{"compound": "GeSb2SeTe3", "system": "nanosheet", "method": "GGA-PBEsol", "remark": "doubtful", "electron affinity [eV]": 5.25}
{"compound": "Li2MnN2", "space_group": "P-3m1", "system": "neutral Mn vacancy, 45-atom cell", "method": "PBEsol+U", "total spin magnetic moment of the cell [μ_B]": 20, "highest spin moment of any atom [μ_B]": 3.271}
{"compound": "CdAs2", "space_group": "I4122", "system": "Ag substituting for Cd, 1 in 8", "method": "rVV10", "remark": "doubtful: it includes the strain energy of another functional's geometry", "energy of substitution [eV]": 0.91}
{"compound": "Hf2GeN4", "space_group": "No. 74", "method": "PBE0@PBE", "computed band gap [eV]": 2.69}
{"compound": "CsCl-type CsH", "space_group": "Pm-3m", "system": "(110) surface, 21.8 Å film", "method": "r²SCAN", "computed minimum direct band gap [eV]": 3.193, "experimental value": "CsH (Fm-3m): band gap = 4.4 eV (at zero pressure)"}
{"compound": "GeSi2N4", "space_group": "No. 9", "system": "neutral missing Ge atom (v_Ge), supercell size: 28 atoms", "method": "GGA-PBE", "total spin magnetic moment of the cell [μ_B]": 4, "highest spin moment of any atom [μ_B]": 0.610}
{"compound": "HfTiBr5Cl3", "space_group": "No. 1", "method": "PBE+D3(BJ)", "remark": "doubtful", "orientationally averaged effective hole mass (harmonic average) [m₀]": 1.543}
{"compound": "Bi3SbTe6", "space_group": "No. 8", "system": "nanosheet, 2-layer slab", "method": "PBE0@PBE", "computed minimum direct band gap [eV]": 1.481}